Relaxed structures from a DFT study of In on Zn's site at the Zn core of the 30° Shockley partial in ZnSe (F-43m)

They can include metastable forms and reference structures, such as a clean host or a free molecule. Learned potentials proposed many of the starting structures, and made any amorphous part.

The defect in the dipole's cell (InSe288Zn287, charge -1), relaxed in r2SCAN:
576
Lattice="21.4935 -19.6491 0.9503 20.2659 19.6491 -1.1305 0 0 16.0278" pbc="T T T"
Se 11.01 9.367 -0.532
Zn 27.244 10.28 -0.522
Se 27.24 12.711 -0.486
Se 15.691 6.11 -0.371
Zn 24.979 7.047 -0.368
Se 17.99 9.383 -0.371
Se 24.926 9.484 -0.443
Zn 13.332 10.174 -0.432
Zn 20.307 10.207 -0.368
Se 13.356 12.651 -0.431
Se 20.314 12.665 -0.351
Zn 15.686 13.457 -0.359
Zn 22.628 13.511 -0.384
Se 22.665 6.139 -0.335
Zn 18.007 6.92 -0.334
Se 22.663 15.959 -0.317
Zn 18.073 16.758 -0.269
Zn 22.709 3.644 -0.236
Zn 27.577 0.32 -0.097
Zn 20.609 0.401 -0.069
Se 25.268 -0.429 -0.046
Zn 13.694 0.389 -0.029
Se 16.162 -3.696 0.149
Se 23.123 -3.698 0.1
Zn 18.449 -2.87 0.089
Zn 25.43 -2.88 0.128
Se 30.208 -3.652 0.231
Se 13.923 -6.968 0.33
Se 27.868 -6.962 0.253
Zn 30.191 -6.146 0.328
Zn 11.547 -2.862 0.289
Zn 9.295 -6.137 0.542
In 25.554 4.158 0.539
Se 9.274 -3.721 0.615
Zn 32.551 -2.916 0.569
Se 37.231 -3.725 0.66
Zn 4.724 -2.846 0.748
Se 32.762 -0.42 0.839
Se 39.688 -0.429 0.805
Se 4.804 -0.397 0.855
Zn 37.41 0.412 0.853
Zn 9.389 0.278 1.05
Zn 2.539 0.432 0.952
Se 37.586 2.86 1.055
Zn 5.122 3.675 1.194
Zn 33.096 3.792 1.205
Se 33.074 6.209 1.267
Zn 30.73 0.687 1.384
Se 9.815 2.76 1.368
Zn 7.52 6.89 1.403
Se 30.783 3.045 1.475
Se 12.166 6.039 1.541
Zn 28.504 7.115 1.478
Se 28.455 9.535 1.465
Zn 26.086 13.522 1.535
Zn 12.17 3.53 1.595
Zn 14.481 6.878 1.619
Se 14.495 9.357 1.577
Se 21.468 9.399 1.636
Zn 16.816 10.177 1.629
Zn 23.771 10.251 1.591
Se 16.839 12.645 1.643
Se 23.769 12.696 1.612
Se 16.944 2.847 1.731
Se 19.186 6.12 1.677
Se 26.187 6.526 1.723
Zn 21.495 6.944 1.663
Zn 19.163 13.475 1.658
Se 19.21 15.934 1.725
Zn 21.536 16.783 1.7
Zn 19.245 3.663 1.756
Se 21.752 -0.486 1.943
Zn 17.147 0.398 1.923
Se 23.662 2.707 1.885
Se 14.879 -0.425 1.977
Se 28.742 -0.441 1.979
Zn 24.046 0.329 1.971
Se 24.251 -16.764 2.106
Zn 19.641 -15.946 2.132
Se 19.609 -3.713 2.103
Zn 14.98 -2.866 2.142
Zn 21.909 -2.916 2.092
Se 19.704 -13.495 2.208
Se 26.661 -13.506 2.227
Zn 22.028 -12.674 2.19
Se 22.044 -10.219 2.213
Zn 17.414 -9.399 2.25
Zn 24.367 -9.413 2.23
Se 17.379 -6.96 2.231
Se 24.358 -6.953 2.196
Zn 19.683 -6.153 2.184
Zn 26.678 -6.155 2.239
Se 26.646 -3.687 2.152
Zn 28.973 -2.907 2.199
Zn 15.124 -12.646 2.289
Se 29.021 -10.27 2.321
Se 15.106 -10.215 2.328
Zn 12.767 -6.12 2.336
Se 12.71 -3.705 2.288
Zn 31.341 -9.455 2.406
Se 31.356 -6.967 2.353
Zn 10.498 -9.343 2.478
Se 10.466 -6.929 2.531
Zn 33.688 -6.185 2.515
Se 33.733 -3.703 2.576
Zn 8.135 -2.819 2.631
Se 5.828 -3.698 2.736
Zn 36.085 -2.907 2.665
Se 36.229 -0.439 2.84
Zn 40.855 0.419 2.817
Se 1.375 -0.407 2.946
Zn 6.014 0.37 2.865
Zn 33.98 0.457 2.867
Se 8.224 -0.459 2.981
Zn 36.483 3.713 3.073
Se 6.262 2.843 3.197
Se 34.167 2.881 3.183
Zn 31.915 7.015 3.296
Zn 8.663 3.499 3.386
Zn 29.421 3.798 3.444
Se 8.673 6.028 3.409
Se 27.216 2.901 3.49
Se 29.61 6.22 3.457
Zn 10.99 6.867 3.521
Se 11.006 9.359 3.471
Zn 27.235 10.272 3.483
Se 27.237 12.705 3.526
Se 13.426 2.795 3.638
Se 15.685 6.102 3.633
Se 17.988 9.38 3.635
Se 24.907 9.503 3.626
Zn 13.329 10.171 3.57
Zn 20.304 10.209 3.639
Se 13.355 12.649 3.571
Zn 15.685 13.457 3.644
Zn 22.627 13.512 3.626
Zn 15.72 3.635 3.708
Se 22.659 6.133 3.683
Zn 17.999 6.917 3.67
Zn 24.925 7.067 3.712
Se 20.313 12.666 3.658
Se 22.663 15.96 3.693
Zn 18.073 16.758 3.735
Se 20.364 2.847 3.807
Zn 22.649 3.674 3.839
Se 11.44 -0.51 3.863
Se 18.317 -0.427 3.946
Zn 20.603 0.401 3.922
Zn 27.482 0.561 3.913
Se 25.269 -0.453 3.972
Zn 13.65 0.322 3.984
Se 20.77 -16.776 4.127
Zn 23.106 -15.948 4.112
Se 23.124 -3.697 4.109
Zn 18.441 -2.871 4.097
Zn 25.439 -2.894 4.142
Se 23.174 -13.49 4.191
Zn 18.567 -12.668 4.22
Zn 25.508 -12.687 4.224
Se 18.57 -10.221 4.249
Se 25.531 -10.22 4.239
Zn 20.885 -9.405 4.219
Se 20.864 -6.955 4.191
Zn 16.213 -6.131 4.237
Zn 23.178 -6.148 4.194
Se 16.152 -3.692 4.156
Se 30.211 -3.646 4.246
Se 16.251 -13.495 4.282
Zn 13.944 -9.395 4.343
Zn 27.862 -9.429 4.306
Se 13.918 -6.965 4.335
Se 27.867 -6.952 4.259
Zn 30.19 -6.142 4.338
Zn 11.564 -2.843 4.331
Se 11.634 -10.204 4.466
Zn 9.288 -6.124 4.556
Se 9.271 -3.715 4.616
Zn 32.554 -2.914 4.579
Se 37.23 -3.725 4.664
Zn 4.724 -2.847 4.76
Se 39.686 -0.429 4.808
Se 4.804 -0.398 4.878
Se 32.761 -0.419 4.853
Zn 37.408 0.412 4.855
Zn 2.54 0.43 4.963
Se 37.589 2.859 5.063
Zn 5.112 3.68 5.186
Zn 33.054 3.789 5.188
Se 33.075 6.206 5.28
Zn 30.729 0.678 5.399
Se 9.893 2.764 5.442
Se 30.728 3.038 5.413
Zn 7.515 6.904 5.378
Zn 28.4 7.027 5.45
Zn 26.2 3.682 5.54
Se 12.184 6.081 5.545
Se 28.402 9.453 5.472
Zn 26.092 13.526 5.543
Zn 12.201 3.599 5.592
Se 26.132 6.143 5.625
Zn 14.5 6.897 5.624
Se 14.499 9.37 5.582
Se 21.457 9.406 5.65
Zn 16.819 10.185 5.633
Zn 23.75 10.285 5.628
Se 16.84 12.65 5.648
Se 23.766 12.72 5.636
Se 16.915 2.843 5.748
Se 19.173 6.125 5.689
Zn 21.482 6.95 5.672
Zn 19.163 13.478 5.665
Se 19.208 15.936 5.731
Zn 21.533 16.785 5.707
Zn 10.273 0.276 5.773
Se 23.908 2.861 5.788
Zn 19.203 3.668 5.787
Se 21.785 -0.421 5.947
Se 28.708 -0.412 5.934
Zn 17.143 0.395 5.936
Zn 24.064 0.42 5.926
Se 14.877 -0.437 5.996
Se 24.246 -16.764 6.112
Zn 19.644 -15.945 6.139
Se 19.632 -3.685 6.107
Zn 21.933 -2.868 6.093
Se 19.706 -13.495 6.215
Se 26.658 -13.502 6.227
Zn 22.03 -12.674 6.199
Se 22.046 -10.218 6.222
Zn 24.369 -9.413 6.24
Se 17.388 -6.951 6.237
Se 24.36 -6.952 6.206
Zn 19.692 -6.132 6.189
Se 26.648 -3.69 6.167
Zn 14.98 -2.875 6.162
Zn 28.964 -2.886 6.196
Zn 15.125 -12.646 6.298
Se 29.02 -10.261 6.318
Se 15.108 -10.213 6.335
Zn 17.416 -9.392 6.257
Zn 26.682 -6.159 6.253
Se 12.714 -3.736 6.307
Zn 31.344 -9.458 6.41
Se 31.359 -6.968 6.358
Zn 12.75 -6.156 6.351
Zn 10.454 -9.397 6.481
Se 10.445 -6.973 6.533
Zn 33.691 -6.187 6.52
Se 33.737 -3.706 6.582
Se 5.841 -3.689 6.746
Zn 8.164 -2.854 6.651
Zn 36.088 -2.906 6.671
Se 36.232 -0.438 6.846
Zn 40.851 0.42 6.822
Se 8.211 -0.435 6.91
Zn 5.98 0.444 6.875
Zn 33.985 0.458 6.875
Se 1.369 -0.407 6.953
Zn 36.467 3.713 7.07
Se 6.272 2.885 7.195
Se 34.144 2.885 7.168
Zn 31.902 7.019 7.295
Zn 8.67 3.617 7.372
Zn 29.547 3.817 7.443
Se 8.665 6.097 7.404
Se 29.587 6.23 7.447
Zn 11.001 6.875 7.535
Se 11.012 9.363 7.478
Zn 27.233 10.256 7.49
Se 27.233 12.688 7.531
Se 13.428 2.823 7.647
Se 27.327 2.886 7.627
Se 15.683 6.11 7.646
Zn 24.958 6.967 7.615
Se 17.979 9.387 7.646
Se 24.93 9.416 7.593
Zn 13.332 10.174 7.579
Se 13.358 12.65 7.578
Zn 22.618 13.523 7.646
Zn 15.726 3.647 7.732
Se 22.658 6.138 7.68
Zn 17.996 6.928 7.684
Zn 20.294 10.211 7.652
Se 20.307 12.668 7.668
Zn 15.687 13.457 7.651
Se 22.658 15.967 7.703
Zn 18.075 16.759 7.742
Se 20.432 2.858 7.782
Zn 22.727 3.689 7.761
Se 11.448 -0.47 7.943
Zn 20.613 0.412 7.937
Zn 27.498 0.472 7.907
Se 18.332 -0.419 7.952
Se 25.252 -0.425 7.954
Zn 13.691 0.383 7.988
Se 20.775 -16.776 8.132
Zn 23.11 -15.947 8.122
Se 23.124 -3.683 8.114
Zn 18.453 -2.865 8.103
Zn 25.434 -2.877 8.142
Se 23.177 -13.489 8.198
Zn 18.567 -12.666 8.226
Zn 25.514 -12.69 8.233
Se 25.534 -10.223 8.248
Zn 20.885 -9.399 8.224
Se 20.866 -6.947 8.197
Zn 16.215 -6.133 8.243
Zn 23.178 -6.138 8.198
Se 16.166 -3.695 8.165
Se 30.21 -3.638 8.241
Se 16.251 -13.495 8.289
Se 18.57 -10.218 8.255
Zn 13.94 -9.401 8.348
Zn 27.868 -9.442 8.317
Se 13.92 -6.972 8.345
Se 27.872 -6.96 8.268
Zn 30.192 -6.138 8.339
Zn 11.543 -2.871 8.306
Se 11.624 -10.204 8.473
Zn 9.288 -6.152 8.556
Se 9.27 -3.735 8.63
Zn 32.557 -2.919 8.584
Se 37.233 -3.725 8.67
Zn 4.723 -2.847 8.765
Se 39.69 -0.428 8.816
Se 4.803 -0.398 8.87
Se 32.773 -0.425 8.86
Zn 37.412 0.412 8.862
Zn 2.539 0.432 8.965
Zn 9.388 0.274 9.068
Se 37.59 2.86 9.055
Zn 5.123 3.674 9.209
Zn 33.077 3.79 9.197
Se 33.069 6.206 9.279
Zn 30.74 0.668 9.394
Se 9.809 2.756 9.384
Se 30.754 3.031 9.433
Zn 7.52 6.888 9.417
Zn 28.412 7.023 9.468
Se 28.405 9.45 9.482
Zn 26.082 13.51 9.549
Zn 12.163 3.528 9.612
Zn 26.173 3.716 9.633
Se 12.162 6.037 9.555
Se 26.132 6.156 9.609
Zn 14.475 6.879 9.635
Se 14.489 9.358 9.592
Se 21.461 9.398 9.649
Zn 16.807 10.181 9.646
Zn 23.77 10.233 9.6
Se 23.767 12.678 9.626
Se 16.945 2.848 9.746
Se 19.183 6.123 9.69
Zn 21.492 6.944 9.687
Se 16.834 12.648 9.658
Zn 19.155 13.478 9.674
Se 19.206 15.937 9.74
Zn 21.531 16.79 9.718
Se 23.904 2.856 9.76
Zn 19.242 3.667 9.768
Se 28.715 -0.417 9.938
Zn 17.148 0.398 9.938
Zn 24.073 0.415 9.941
Se 14.88 -0.43 9.992
Se 21.791 -0.419 9.958
Se 24.252 -16.764 10.12
Zn 19.644 -15.944 10.14
Se 19.634 -3.683 10.116
Zn 21.935 -2.868 10.105
Se 19.706 -13.494 10.221
Se 26.661 -13.507 10.24
Zn 22.03 -12.672 10.203
Se 22.046 -10.216 10.226
Zn 24.368 -9.409 10.244
Se 17.387 -6.95 10.245
Se 24.36 -6.947 10.209
Zn 19.692 -6.131 10.197
Se 26.649 -3.684 10.164
Zn 14.973 -2.873 10.156
Zn 28.97 -2.899 10.202
Zn 15.122 -12.646 10.303
Se 29.022 -10.272 10.334
Se 15.105 -10.214 10.341
Zn 17.414 -9.391 10.263
Zn 26.682 -6.155 10.254
Se 12.704 -3.722 10.302
Zn 31.344 -9.463 10.416
Se 31.363 -6.978 10.354
Zn 12.748 -6.141 10.35
Zn 10.455 -9.393 10.494
Se 10.445 -6.97 10.544
Zn 33.693 -6.191 10.527
Se 33.743 -3.71 10.586
Zn 8.131 -2.828 10.644
Zn 36.092 -2.91 10.677
Se 5.824 -3.709 10.75
Zn 40.853 0.422 10.83
Se 36.242 -0.443 10.852
Zn 6.014 0.368 10.88
Zn 33.996 0.451 10.885
Se 8.221 -0.468 10.996
Se 1.374 -0.403 10.961
Zn 36.496 3.715 11.071
Se 6.261 2.841 11.212
Se 34.182 2.879 11.159
Zn 31.912 7.018 11.304
Zn 8.661 3.499 11.402
Se 8.671 6.027 11.424
Zn 29.55 3.816 11.462
Se 29.597 6.228 11.457
Zn 10.988 6.866 11.537
Se 11.005 9.356 11.486
Zn 27.237 10.256 11.503
Se 27.235 12.687 11.537
Se 27.331 2.888 11.642
Se 15.683 6.103 11.646
Zn 24.968 6.977 11.621
Se 17.982 9.382 11.649
Se 24.932 9.422 11.594
Zn 13.326 10.17 11.587
Se 13.354 12.647 11.588
Zn 22.623 13.513 11.632
Se 13.425 2.794 11.651
Zn 15.717 3.635 11.721
Zn 22.716 3.674 11.746
Se 22.668 6.129 11.687
Zn 17.996 6.92 11.684
Zn 20.297 10.21 11.652
Se 20.308 12.667 11.67
Zn 15.683 13.456 11.662
Se 22.66 15.96 11.705
Se 20.424 2.852 11.781
Zn 18.071 16.759 11.752
Se 11.439 -0.514 11.874
Zn 27.502 0.468 11.921
Se 18.329 -0.419 11.959
Se 25.261 -0.437 11.958
Zn 13.649 0.32 11.997
Zn 20.614 0.406 11.951
Se 20.768 -16.774 12.139
Zn 23.105 -15.949 12.126
Se 23.127 -3.686 12.122
Zn 18.447 -2.865 12.11
Zn 25.441 -2.89 12.15
Se 23.173 -13.49 12.203
Zn 18.568 -12.665 12.232
Zn 25.508 -12.689 12.237
Zn 20.887 -9.4 12.23
Se 20.866 -6.949 12.203
Zn 16.212 -6.128 12.249
Zn 23.179 -6.141 12.204
Se 16.157 -3.689 12.168
Se 30.231 -3.675 12.227
Se 16.253 -13.493 12.293
Se 18.572 -10.218 12.26
Se 25.531 -10.222 12.251
Zn 27.862 -9.433 12.319
Se 13.916 -6.964 12.348
Se 27.869 -6.956 12.272
Zn 30.199 -6.163 12.339
Zn 11.561 -2.848 12.342
Zn 13.94 -9.394 12.353
Se 11.627 -10.205 12.48
Zn 9.285 -6.136 12.567
Se 9.27 -3.725 12.627
Zn 32.567 -2.924 12.589
Se 37.23 -3.726 12.681
Zn 4.721 -2.848 12.772
Se 39.689 -0.428 12.823
Se 4.801 -0.399 12.892
Se 32.787 -0.432 12.865
Zn 37.412 0.413 12.872
Zn 2.538 0.431 12.978
Se 37.585 2.861 13.073
Zn 5.11 3.679 13.2
Zn 33.133 3.789 13.181
Se 33.078 6.206 13.287
Zn 30.742 0.649 13.405
Se 30.833 3.014 13.391
Zn 7.513 6.903 13.393
Se 9.895 2.765 13.455
Zn 28.41 7.025 13.474
Se 28.411 9.454 13.493
Zn 12.203 3.601 13.607
Se 12.184 6.083 13.561
Se 26.136 6.169 13.612
Zn 14.501 6.897 13.639
Se 14.499 9.371 13.599
Se 21.464 9.403 13.649
Zn 23.764 10.264 13.59
Se 23.772 12.704 13.624
Zn 26.092 13.526 13.551
Se 16.933 2.846 13.744
Se 23.876 2.82 13.738
Zn 26.174 3.69 13.707
Se 19.182 6.122 13.692
Zn 21.491 6.948 13.694
Zn 16.82 10.185 13.652
Se 16.839 12.65 13.665
Zn 19.162 13.477 13.68
Se 19.207 15.936 13.747
Zn 21.532 16.784 13.722
Zn 10.275 0.277 13.783
Zn 19.23 3.666 13.767
Se 28.746 -0.509 13.894
Zn 17.146 0.398 13.948
Zn 24.076 0.392 13.947
Se 14.879 -0.433 14.007
Se 21.789 -0.431 13.969
Se 24.244 -16.764 14.127
Se 19.629 -3.689 14.121
Zn 21.93 -2.877 14.115
Zn 19.642 -15.946 14.152
Se 19.705 -13.495 14.228
Se 26.656 -13.503 14.241
Zn 22.029 -12.676 14.211
Se 22.044 -10.22 14.233
Se 17.387 -6.95 14.248
Se 24.357 -6.957 14.215
Zn 19.691 -6.135 14.203
Se 26.645 -3.697 14.175
Zn 28.985 -2.96 14.183
Zn 14.982 -2.872 14.174
Zn 15.126 -12.641 14.31
Se 29.019 -10.263 14.333
Se 15.11 -10.21 14.344
Zn 17.418 -9.391 14.268
Zn 24.367 -9.417 14.251
Zn 26.677 -6.164 14.264
Se 12.715 -3.733 14.319
Zn 31.343 -9.461 14.426
Se 31.358 -6.973 14.372
Zn 12.752 -6.152 14.365
Zn 10.459 -9.392 14.503
Se 10.447 -6.969 14.547
Zn 33.689 -6.191 14.537
Se 33.737 -3.71 14.6
Zn 8.164 -2.853 14.661
Zn 36.087 -2.908 14.688
Se 5.842 -3.689 14.755
Zn 40.85 0.42 14.839
Se 8.212 -0.434 14.92
Se 36.239 -0.44 14.862
Zn 5.98 0.444 14.887
Zn 33.993 0.459 14.895
Se 1.368 -0.407 14.968
Zn 36.479 3.713 15.091
Se 6.273 2.885 15.208
Se 34.16 2.886 15.195
Zn 31.907 7.023 15.309
Zn 8.672 3.618 15.386
Zn 29.702 3.805 15.443
Se 8.666 6.099 15.418
Se 27.629 2.664 15.47
Se 29.599 6.223 15.467
Zn 11.002 6.878 15.551
Se 13.439 2.828 15.657
Zn 15.743 3.646 15.736
Se 20.402 2.847 15.777
Se 11.45 -0.462 15.953
Se 18.325 -0.425 15.964
Se 20.769 -16.776 16.148
Zn 23.106 -15.948 16.137
Se 23.175 -13.49 16.212
Zn 18.567 -12.667 16.239
Zn 25.512 -12.692 16.247
Zn 20.884 -9.405 16.237
Se 20.864 -6.955 16.21
Zn 23.178 -6.15 16.21
Se 16.251 -13.494 16.301
Se 18.569 -10.221 16.268
Se 25.531 -10.225 16.261
Zn 27.865 -9.443 16.331
Zn 16.217 -6.133 16.255
Zn 13.949 -9.397 16.36
Se 11.638 -10.199 16.486
